At the r2SCAN+D3(BJ) level, LaYCu2Se4 (space group P-3m1, no. 164) shows a computed smallest direct gap of 2.190 eV. According to HSE, β-Ga2O3 (space group C2/m, no. 12) (-0.8% uniaxial strain parallel to [100]) has a computed smallest direct gap of 4.162 eV. In the lab, unstrained Ga2O3 (β, C2/m) shows a smallest direct gap of 4.9 eV (ARPES).